Computed values

[transition-state theory on rev-vdW-DF2//r²SCAN+rVV10 (no better than guessing on published processes)] Ru(0001) (clean) vs. a-TiO₂ (4.1 OH nm⁻²), initial uptake of tetrakis(dimethylamido)titanium after the inhibitor (dimethylamino)trimethylsilane (100 Pa; a layer with a one-molecule gap in each cell wherever it stays), precursor at 10 Pa (remark: this method missed its lab check on sticking probabilities; first steps on ideal surfaces, not a film's selectivity; one patch of a glass that a learned potential made; this approach missed its lab check on selectivity; uptake on Ru(0001) may be too high; uptake on TiO2 may be too high): decadic logarithm of the uptake rate ratio r(Ru(0001))/r(TiO₂) at 150 °C = 0.2, decadic logarithm of the uptake rate ratio r(Ru(0001))/r(TiO₂) at 250 °C = 1.5, decadic logarithm of the uptake rate ratio r(Ru(0001))/r(TiO₂) at 350 °C = 2.6